## monoclinic HfO2 (P21/c), C on O's site next to Nb on Hf's site, charge -2, spin 1/2, on the O site with 4 Hf at a mean 2.20 Å, about C1 symmetry, nucleus: Nb with 1 C at 1.99 Å and 6 O at 2.10 to 2.36 Å, part of the defect and with the most spin
hybrid DFT (HSE06) results
∫(ρ↑ − ρ↓) dV over the atom's Voronoi cell: 0.752 electrons
net s-electron spin within the atom's projector augmented-wave sphere: 0.004 electrons
p-projected spin magnetization within the atom's PAW sphere: 0.006 electrons
N_d↑ − N_d↓ in the atom's PAW sphere: 0.731 electrons